DD-PBE0 on HSE06 geometries predicts that Ti_Si in beta-Si3N4 (space group P63/m, No. 176) (charge -1, spin 1/2, about Cs symmetry, nucleus: Si with 4 N at 1.67 to 1.74 Å, 2.99 Å from the atom with the most spin, mean of 2 alike) (remark: the isotropic part lacks core polarization) has an A_iso(²⁹Si) of -30.8 MHz and an anisotropic HF interaction constant b for ²⁹Si (defined by A∥ = a + 2b) of -1.74 MHz.
ωB97M-V//r2SCAN+rVV10 gives SiMe3Cl adsorbed on hydroxylated monoclinic HfO2(001), with 7.6 bridging OH per nm² (molecularly adsorbed at 0.95 per nm²) (remark: not checked against measurements; at best metastable, as a reacted form is lower in r2SCAN+rVV10) an adsorption energy E_ads (negative = exothermic) of -0.71 eV.
r²SCAN gives an O atom (neighbours Ga at 1.82 Å (which has 4 O), Ga at 1.91 Å (4 O), Ga at 2.05 Å (5 O); 1.87 Å from the defect) at an O vacancy (charge +1; the missing O was bonded to 3 Ga; nearest metals Ga at 1.7 Å, Ga at 2.0 Å, Ga at 2.3 Å, Ga at 3.3 Å and Ga at 3.3 Å) in amorphous form of Ga2O3 (remark: not checked against measurements; a learned potential made the glass; this form is never the stable one in HSE06) an isotropic hyperfine interaction constant of the ¹⁷O nucleus of -58.8 MHz, a ¹⁷O HFC tensor principal value of least magnitude of -47.4 MHz, a ¹⁷O hyperfine coupling Ayy (intermediate-magnitude principal value) of -47.7 MHz and a largest-magnitude principal value of the ¹⁷O hyperfine tensor of -81.3 MHz.
r²SCAN predicts that the Cl_O defect in a-In-Ga-Zn-O with a cation ratio of In:Ga:Zn = 1:4:1 (O site, host distances d(O–Zn) = 1.96, 1.98 Å, d(O–Ga) = 2.02 Å, d(O–In) = 2.17 Å, EF = E_CBM, μ = ½E(Cl2) and ½E(O2)) (remark: a learned potential made the glass; not checked against measurements; one site in one model; in a larger cell the conduction band may take its electrons) has an E_form, charge state -1 of 3.67 eV.
r2SCAN+rVV10 gives H2 adsorbed on a full inhibitor layer of butyl(dimethylamino)dimethylsilane (bound by SiMe2(nBu)(NMe2) + H* → SiC6H15* + C2H7N; 0.7 per nm²) on methylated amorphous SiO2 with 2.8 × 10¹⁴ Si-CH3/cm² and 1.4 × 10¹⁴ OH/cm² (SiOCH model) (1.45 nm² surface unit cell) (remark: one patch of a glass that a learned potential made; the slab may have a lower form) a change in surface dipole moment per simulation cell upon adsorption (positive when its positive end faces outward) of 0.00 e Å, a zero-point energy correction to the adsorption energy of 0.01 eV and an adsorption entropy ΔS_ads at 250 °C and 1 bar, harmonic approximation of -31 J/(mol K).
optB88-vdW//rev-vdW-DF2 gives the reaction H2* + F* → HF* + H* on Mo(110) precovered with 10.7 F per nm² (1.12 nm² cell) (remark: the same calculation in rev-vdW-DF2 missed its lab check on clean surfaces' barriers; an adsorbed state may be short-lived; the layer rearranges into a higher form than its reference, and a lower one may exist; the layer has a lower arrangement that the search missed) a ΔE‡ from the separately adsorbed reactants of 1.07 eV.
CCSD(T)//ωB97X-D3(BJ) gives the gas-phase dissociative ionization e⁻ + SiFClBr → SiFCl + Br⁺ + 2 e⁻ (remark: not checked against measurements) a thermodynamic energy threshold E_thr at 0 K of 13.65 eV.
r2SCAN+rVV10 gives the reaction SiH3* + H* → SiH4(g) (recombinative desorption) at an adatom and the nearest rest atom (N-SiH3 and Ga-H) on otherwise H-covered GaN(0001)-2×2 with N adatoms (1.05 nm² cell) a ZPE contribution to the activation energy of -0.03 eV and a ΔZPE of reaction (to separated products) of -0.06 eV.
r2SCAN+rVV10 gives HfO2:Sn (Pca2₁, Sn on 18.8% of cation sites) (zero stress, single Hf26Sn6O64 SQS cell, homogeneous polarization switching with polar and spacer layers interchanged) (remark: not checked against measurements) an energy barrier for polarization reversal of 27.9 meV per formula unit, an energy difference between the reversed and initial states at fixed dopant positions of -2.5 meV per formula unit and a half the switched polarization along c of 46.5 μC/cm2.
rev-vdW-DF2 predicts that CH3C(CH)OH adsorbed on the Ru (10-15) facet (remark: this method missed its lab check) has a reaction energy to form it from the gases CH4, H2O and H2 of 1.87 eV.
r2SCAN+rVV10 on r2SCAN geometries predicts that an added Cu atom in a-SiOCN (11% H) (charge +1, Fermi level at the gap centre, ⟨lowest-energy site⟩ averaged over the simulation cells) (remark: not checked against measurements; the glass is a bond-switching model) has a solution energy relative to bulk Cu of 2.01 eV and a solution energy relative to an isolated Cu atom of -2.12 eV.
PBE0-D3(BJ)/SMD//B3LYP-D4 gives the Zr–N bond-breaking step in wet etching of surface-oxidized zirconium nitride by aqueous HF with H3O⁺ (Zr(OH)3-NHZr(OH)3 cluster) (explicit solvation by 3 extra waters, 1 molar etchant in preassociated form, bond from metal to entering group formed first) (remark: this method missed its lab check; rough, as its top isn't a saddle; the metal has fewer neighbors than in many solids, so may react far more easily than its film; the metal may hold too few waters; ωB97M-V's barriers on metals are below measured ones; forms with a further bridge, which can be much lower, were left out) a Gibbs energy of activation at 25 °C taken as the largest increase from the reactants or any preceding minimum of 51.7 kJ/mol and a log10 of the Eyring rate constant per bond (s⁻¹) at 25 °C and 1 M preassociated etchant of 3.7.
GGA-PBEsol gives W_Al in B3 AlP (q = +1, spin state 2S = 2) an isotropic on-site force constant of W of 19.1 eV/Å².
DD-PBE0 + transition-state theory with r2SCAN prefactors predicts that an interstitial H2 molecule in amorphous In-Ga-Zn oxide (In:Ga:Zn = 2:1:2) (mean over sites beside voids) (remark: a learned potential made the glass; not checked against measurements) has a log10 of the lowest-barrier reaction rate (per second) from H2 to metal-bound H and hydroxyl at 100 °C in charge state 0 of 7.4, a log10 of the lowest-barrier reaction rate (per second) from H2 to metal-bound H and hydroxyl at 250 °C in charge state 0 of 8.7 and a log10 of the lowest-barrier reaction rate (per second) from H2 to metal-bound H and hydroxyl at 400 °C in charge state 0 of 9.5.
ωB97X-D3(BJ) gives gaseous Sc(CH3)Br2 a net dipole moment of 1.66 D.
r2SCAN ΔSCF on r2SCAN+rVV10 geometries predicts that an F atom (bonded to C, and to Mg of the surface; one of 2 alike) of intact adsorbed CF2 on bare (100) face of MgO (surface concentration Γ = 0.71 nm⁻²) (remark: its lab check passed, but had no case like this; at best metastable, as a reacted form is lower) has a BE(F 1s) relative to E_vac of the surface prior to adsorption (single-line experimental calibration) of 690.57 eV.